Calculated properties

When Mn on B's site in BN (space group F-43m) (charge -1, spin 5/2, about Td symmetry) is calculated with DD-PBE0 on HSE06 geometries, the net spin magnetization summed over all B sites is 0.26 electrons, the net spin magnetization summed over all Mn sites is 4.18 electrons and the net spin magnetization summed over all N sites is 0.56 electrons.